Calculated properties

Cs15LiPd8I16Cl32 [C2]
functional: HSEsol
formation energy from the elements: -1.22 eV per atom

Mo6NiZn3N2 [P21]
functional: r2SCAN meta-GGA
K_0: 254 GPa

Ag4PbMg13In2Te20 [I-4]
functional: r²SCAN+rVV10
modulus of rigidity (G): 12 GPa
modulus of elasticity: 34 GPa

CsZn4As3 [P4/mmm]
functional: G0W0 from r²SCAN (with r²SCAN's spin-orbit coupling added)
computed minimum direct band gap (G0W0+SOC): 0.67 eV
computed E_g,dir − E_g (G0W0+SOC): 0.00 eV

La3InTe2 [Cmcm], (010) surface plane
functional: r²SCAN+rVV10
electron work function: 2.55 eV

La8SiTe7 [Fm-3m]
functional: r²SCAN+rVV10
net magnetization: 0.00 μB per atom

AgAu3Sc4O8 [R-3m]
functional: r2SCAN meta-GGA
net magnetization: 0.00 μB per atom

Zr3B2CS2 [P3m1]
functional: r2SCAN meta-GGA
K_0: 65 GPa

Li2Cu2HgZnSnSiS8 [P2], (120) surface plane
functional: r2SCAN meta-GGA
specific surface energy: 0.51 J m⁻²

CsTa13GaBi4 [Pmmm], (001) surface plane
functional: r2SCAN meta-GGA
specific surface energy: 0.21 J m⁻²

Ca2NdN2Cl [P-3m1], (0001) surface plane
functional: band alignment in G0W0 (on r²SCAN's bands)
remark: about 1.7 eV less on a face of like energy; 4f levels left out
G₀W₀ ionisation potential (IP): 5.81 eV
depth of the G0W0 conduction band minimum below the vacuum level at the most stable surface: 3.33 eV

Zn(OH)Cl [Pbca]
functional: HSE06 hybrid DFT
computed energy band gap: 5.40 eV

Ba4As3 [I-43d], face: (1 0 0)
functional: a learned potential, on slabs that it relaxed and DFT didn't
weighted surface energy ⟨γ⟩ from the Wulff construction (slabs optimised with an ML potential, not with DFT): 0.45 J m⁻²
area fraction of the dominant facet family in the Wulff shape (MLIP-relaxed slabs, no DFT relaxation): 50 %
flatness of the equilibrium crystal shape from slabs relaxed with a machine-learning potential rather than DFT: 1
Wulff shape elongation (MLIP-relaxed slabs, no DFT relaxation): 1
equilibrium morphology sphericity (slabs optimised by ML potential, not by DFT): 0.92
area fraction of {100} facets in the Wulff shape (MLIP-relaxed slabs, no DFT relaxation): 50 %

Rb7Ga(BF4)Br7 [R3m]
functional: r²SCAN+rVV10
atomic volume: 31.9 A^3/atom

FrPrF4 [Pnma]
functional: r²SCAN+rVV10
K_0: 63 GPa

ZrSi2-type hafnium digermanide, (131) surface plane
functional: RPBE
E_ad of H using RPBE: -0.03 eV